Computed values

Task: estimate the DFT (PBE) result for W2MoTaS8 (P-6m2) (remark: doubtful: it includes the strain energy of another functional's geometry).
Answer: E_form -0.9 eV/atom

Task: estimate the RPBE result for FeIr3Sn4 (R3) (remark: not the ground state).
Answer: total density of states (TDOS) at EF 0.617 states/eV per atom, spin polarization near EF -59.03 % and maximum local spin moment 1.862 μ_B